Simulation summary

YSc$_{2}$AlN$_{4}$ (#139) by DFT (PBEsol) -> modulus of rigidity (Hill average) 141.1 GPa, polycrystalline Young's modulus (Hill) 343.2 GPa, elastic tensor component C$_{11}$ 356.2 GPa, elastic tensor component C$_{12}$ 91.39 GPa, elastic tensor component C$_{13}$ 123.6 GPa
PbSrGe$_{2}$O$_{6}$ (#123), fixed BaSrGe$_{2}$O$_{6}$ cell by DFT (PBE) -> modulus of rigidity (Hill average) 99.07 GPa, polycrystalline Young's modulus (Hill) 238.6 GPa, elastic tensor component C$_{11}$ 225.9 GPa, elastic tensor component C$_{12}$ 87.99 GPa, elastic tensor component C$_{13}$ 88.74 GPa, elastic tensor component C$_{33}$ 228.3 GPa
Ca3PF3 (Pm-3m) by SevenNet-0 (machine-learned potential) -> modulus of rigidity (Hill average) 31.29 GPa, polycrystalline Young's modulus (Hill) 79.25 GPa, elastic tensor component C$_{11}$ 114.0 GPa, elastic tensor component C$_{12}$ 27.83 GPa, elastic tensor component C$_{44}$ 25.20 GPa, polycrystalline Poisson's ratio ν (Hill average) 0.267
wurtzite HgTe (#186), input structure: wurtzite (B4) by MACE-MPA-0 (machine-learned potential) -> modulus of rigidity (Hill average) 13.20 GPa, polycrystalline Young's modulus (Hill) 35.19 GPa, elastic tensor component C$_{11}$ 56.11 GPa, elastic tensor component C$_{12}$ 30.39 GPa, elastic tensor component C$_{13}$ 21.70 GPa, elastic tensor component C$_{33}$ 56.58 GPa; vs expt.: HgTe (F-43m): shear modulus 14.6 GPa (290 K, Hill average from single-crystal stiffnesses), Young's modulus 39.4 GPa (290 K, Hill average from single-crystal stiffnesses)
Hg3S2Te (P3m1) by SevenNet-0 (machine-learned potential) -> modulus of rigidity (Hill average) 8.84 GPa, polycrystalline Young's modulus (Hill) 24.68 GPa, elastic tensor component C$_{11}$ 52.13 GPa, elastic tensor component C$_{12}$ 31.02 GPa, elastic tensor component C$_{13}$ 31.78 GPa, elastic tensor component C$_{33}$ 68.13 GPa
CdHg$_{2}$Zn$_{3}$Se$_{6}$ (#8) by SevenNet-l3i5+D3(BJ) (machine-learned potential) -> modulus of rigidity (Hill average) 13.59 GPa, polycrystalline Young's modulus (Hill) 37.62 GPa, polycrystalline Poisson's ratio ν (Hill average) 0.384, polycrystalline longitudinal sound velocity 3.384 km s⁻¹, aggregate shear-wave velocity V$_{S}$ 1.466 km s⁻¹, Debye temperature (elastic) 166.6 K
GeSn2N4 (P21/m) by SevenNet-l3i5 (machine-learned potential) -> modulus of rigidity (Hill average) 40.37 GPa, polycrystalline Young's modulus (Hill) 109.1 GPa, polycrystalline Poisson's ratio ν (Hill average) 0.351, Vickers hardness (empirical model) 6.096 GPa, polycrystalline longitudinal sound velocity 5.648 km s⁻¹, aggregate shear-wave velocity V$_{S}$ 2.708 km s⁻¹
Sr$_{2}$Si (#225), fixed Ca$_{2}$Si cell by SevenNet-l3i5 (machine-learned potential) -> modulus of rigidity (Hill average) 8.88 GPa, polycrystalline Young's modulus (Hill) 25.42 GPa, elastic tensor component C$_{11}$ 88.41 GPa, elastic tensor component C$_{12}$ 48.04 GPa, elastic tensor component C$_{44}$ 4.75 GPa, polycrystalline Poisson's ratio ν (Hill average) 0.431
TiV$_{3}$O$_{8}$ (#47) by PET-OMat-S (machine-learned potential) -> modulus of rigidity (Hill average) 105.2 GPa, polycrystalline Young's modulus (Hill) 272.9 GPa, polycrystalline Poisson's ratio ν (Hill average) 0.297, polycrystalline longitudinal sound velocity 9.121 km s⁻¹, aggregate shear-wave velocity V$_{S}$ 4.904 km s⁻¹, Debye temperature (elastic) 746.9 K
cubic GaAs by DFT (PBEsol) -> modulus of rigidity (Hill average) 42.52 GPa, polycrystalline Young's modulus (Hill) 105.2 GPa, energy difference ΔE with respect to the wurtzite phase -13.62 meV atom⁻¹; vs expt.: shear modulus 46.6 GPa, Young's modulus 117 GPa
Ba$_{2}$RuNbO$_{6}$ (#225) by MACE-MPA-0 (machine-learned potential) -> modulus of rigidity (Hill average) 65.95 GPa, polycrystalline Young's modulus (Hill) 173.5 GPa, polycrystalline Poisson's ratio ν (Hill average) 0.316, polycrystalline longitudinal sound velocity 6.014 km s⁻¹, aggregate shear-wave velocity V$_{S}$ 3.121 km s⁻¹, Debye temperature (elastic) 433.1 K
CdZnAl4O8 (F-43m) by MACE-MPA-0 (machine-learned potential) -> modulus of rigidity (Hill average) 75.28 GPa, polycrystalline Young's modulus (Hill) 197.5 GPa, elastic tensor component C$_{11}$ 231.1 GPa, elastic tensor component C$_{12}$ 146.6 GPa, elastic tensor component C$_{44}$ 110.8 GPa, polycrystalline Poisson's ratio ν (Hill average) 0.312